{"compound": "one N atom replacing one O atom in amorphous In-Zn oxide (In:Zn atomic ratio 2:1)", "system": "O site originally coordinated by three In at 2.11, 2.14 and 2.16 Å and one Zn at 2.39 Å", "method": "HISS", "remark": "a learned potential made the glass; not checked against measurements, and a related check on crystals missed; a single hole may be bound too weakly; one site in one model", "(0/+1) CTL below the CBM [eV]": 0.77, "(-1/0) CTL below the CBM [eV]": 0.14, "(0/+1) CTL above the VBM [eV]": 2.06, "(-1/0) CTL above the VBM [eV]": 2.69}
{"compound": "V_O defect in amorphous In-Zn oxide, In/Zn = 5/1", "system": "mean over samples", "method": "HISS", "remark": "a learned potential made the glass; not checked against measurements; some of its traps are shallow in r2SCAN, and may ionise in a larger cell", "+2/0 transition level depth below the conduction band edge, from the global-minimum site of each charge state [eV]": -0.35}
{"compound": "interstitial O in amorphous In-Ga-Zn-O with an In:Ga:Zn atomic ratio of 2:1:1", "system": "at a site where it rests at charge 0 as a peroxide ion, with O bonded to In at 2.25 Å, In at 2.30 Å, In at 2.63 Å, and O bonded to In at 2.18 Å, In at 2.29 Å, In at 2.30 Å", "method": "HISS", "remark": "a learned potential made the glass; not checked against measurements, and a related check on crystals missed; a single hole may be bound too weakly; one site in one model; includes a lasting rearrangement of the glass", "(-1/0) CTL below the CBM [eV]": 0.70, "(-2/-1) CTL below the CBM [eV]": 2.26, "(-1/0) CTL above the VBM [eV]": 2.46, "(-2/-1) CTL above the VBM [eV]": 0.90}
{"compound": "nitrogen substituting for oxygen in amorphous indium gallium zinc oxide (In:Ga:Zn = 2:2:1)", "system": "O site originally coordinated by Ga (1.93 Å), two In (2.09 and 2.15 Å) and Zn (2.15 Å)", "method": "DFT (r2SCAN)", "remark": "a learned potential made the glass; not checked against measurements, and a related check on crystals missed; a single hole may be bound too weakly; one site in one model", "(0/+1) CTL below the CBM [eV]": 0.90, "(-1/0) CTL below the CBM [eV]": 0.44, "(0/+1) CTL above the VBM [eV]": 0.46, "(-1/0) CTL above the VBM [eV]": 0.92}